Calculated properties

Ag2CdHfSe2Te2 (Fmm2)
functional: r2SCAN
frequency of the lowest Γ-point optical mode (negative values denote imaginary frequencies): 26.97 cm⁻¹

Cd5Zn (P-6m2, no. 187)
functional: mBEEF
remark: doubtful: it relaxed to a cell whose proportions differ from the given one's by over 8%
mean atomic volume: 21 Å³ per atom

RuAl (P4mm)
functional: HSEsol+SOC
density of electronic states g(E) within roughly 0.2 eV on either side of the Fermi level: 0.431 states/eV per atom

CsK2Ag2H5 (C2/m, no. 12), lattice parameters set to CsK2Na2H5 values
functional: PBEsol
remark: without LO-TO splitting
top zone-centre optical mode: 1390 cm⁻¹

Pt3Cu2 (R-3m, no. 166), at 8 GPa
functional: r2SCAN
remark: without LO-TO splitting
top zone-centre optical mode: 261 cm⁻¹

YAgSSe (Cmm2, no. 35), +1.5% axial strain in the [010] direction
functional: r2SCANh
theoretical bandgap: 1.9 eV

ZnGeP2 (P-4m2), +3% biaxial strain in the (001) plane
functional: HSE06
theoretical smallest direct gap: 0.832 eV
measured: unstrained ZnGeP2 (I-42d): smallest direct gap = 2.39 eV (300 K, reflectance spectra)

Ca2PdCuP2 (P-6m2, no. 187)
functional: HSEsol+SOC
density of electronic states g(E) within roughly 0.2 eV on either side of the Fermi level: 0.166 states/eV per atom

LaZrCo2Pb2 (P-3m1)
functional: r2SCAN
frequency of the lowest Γ-point optical mode (negative values denote imaginary frequencies): 87.97 cm⁻¹

Al4BAs3Bi2 (R3m, no. 160)
functional: PET-OMat-S (machine-learned potential)
bulk modulus: 54 GPa

NaMgAsO4 (I-4, no. 82)
functional: SevenNet-0 (machine-learned potential)
bulk modulus: 42 GPa

In2Ga2AsSbP2 (Pm, no. 6)
functional: r2SCAN
mean atomic volume: 26 Å³ per atom